DFT results

formula, space group, system, method, remark, result, experiment
Si (silicon), -, substitutional Zn dopant neighboring interstitial C, r2SCAN meta-GGA, Zn_Si–C_i(0) can rearrange into a lower defect; Zn_Si–C_i(0) has rearranged away from the named sites; the host may rearrange around Zn_Si–C_i(0); Zn_Si–C_i can rearrange into a lower defect, (0/-) thermodynamic transition level above the valence band edge 1.21 eV, -
NiS2, R-3m, -, r²SCAN+rVV10, -, formation energy from the elements -0.32 eV per atom, NiS2 (Pa-3): formation enthalpy -130 kJ/mol
fluorite calcium fluoride, -, Ca monovacancy neighboring interstitial H, HSE06 hybrid DFT, v_Ca–H_i(-3) may not be converged, metastable (2-/3-) thermodynamic transition level above the valence band edge 6.72 eV; metastable (2-/3-) thermodynamic transition level below the conduction band edge 2.73 eV, -
Co₃B (tricobalt boride), Pnma, "(B_Co + Co_B) defect complex, charge: 0", r2SCAN meta-GGA, "ends as another defect, in which an exchanged atom lies far from the site that it was given", formation energy of a close antisite pair 2.30 eV, -
CdZn₃Se₄(001), P-4m2, "outermost layer half a layer of Zn, subsurface Se, Zn, Se and Cd, from the bulk band edges", HSE06 hybrid DFT, -, electron affinity 3.89 eV, -
AlTaO4, C2/m, "(40-1) surface, ending in 2 O over Ta", r2SCAN meta-GGA, -, specific surface energy 0.99 J m-2, -
Co₅Ni₄(100), I4/mmm, "outermost layer Co₂Ni, subsurface CoNi₂", r2SCAN meta-GGA, -, on-site magnetic moment μ of the outermost Ni atoms 0.95 Bohr magnetons; on-site magnetic moment μ of the outermost Co atoms 2.11 Bohr magnetons, -
θ-alumina, C2/m, F replacing O neighboring Ga replacing Al, PBE0, -, (+/-) thermodynamic transition level above the valence band edge 5.58 eV, -
La3Nb2N6, I4/mmm, "(001) surface, ending in N over La", r2SCAN meta-GGA, -, specific surface energy 1.08 J m-2, -
alpha-quartz silica, -, C replacing Si neighboring N replacing O, HSE06 hybrid DFT, C_Si–N_O(+2) has rearranged away from the named sites; the host may rearrange around C_Si–N_O(+1), (2+/+) thermodynamic transition level above the valence band edge 0.87 eV; (2+/+) thermodynamic transition level below the conduction band edge 6.91 eV, -
Ba2AlSbO6, Fm-3m, "(111) surface, ending in half a plane of Al over BaO3", r2SCAN meta-GGA, -, filled surface-state level above Ev 0.51 eV; directionally averaged tensile surface stress -2.4 N/m, -
Bi₂NiMnO₆ (bismuth nickel manganese oxide), C2/c, -, r²SCAN+U, -, E_above_hull 15 meV atom⁻¹; density 8.87 g/cm³; E_form (SOC) -1.405 eV per atom, -